Computed values

Task: estimate the r²SCAN+rVV10 result for a surface O atom (bonded to 2 Al, and to Ti of the adsorbate; level with the adsorbate-free surface's top heavy atom; one of 2 alike) beside the adsorbed product of the step O-H* + O-TiCl3* → (O)2TiCl2* + HCl (earlier: TiCl4 binds at O-H and loses Cl as HCl) on hydroxylated α-Al2O3(0001) termination with 15.3 μ-OH/nm² (at a coverage of 0.73/nm²) (remark: the product may have lower forms).
Answer: shortest O–Al bond 1.86 Å, max. O-Al bond distance 1.96 Å and O–Ti(ads) bond length 1.78 Å